Simulation summary

MoReTe4, free-standing 2D crystal by GGA-PBE -> electronic DOS in a window of about ±0.2 eV centered on the Fermi energy 0.363 states/eV per atom
ZrReS4 (space group P-6m2), -0.5% isotropic strain within the (0001) plane by r2SCAN+SOC -> electronic DOS in a window of about ±0.2 eV centered on the Fermi energy 0.554 states/eV per atom